PBEsol gives a single Mo adatom on Cu(111) with Mo in a quarter of its top layer (remark: functionals disagree on its spin; the added element's arrangement is assumed) a ΔE_ex (exchange with a surface atom) of -1.601 eV.
r2SCAN+rVV10 predicts that a lone Mo adatom on 1.5% biaxially compressed Al(111) (remark: a lower site may have been missed; functionals disagree on its spin) has a ΔE_ex (exchange with a surface atom) of -2.843 eV.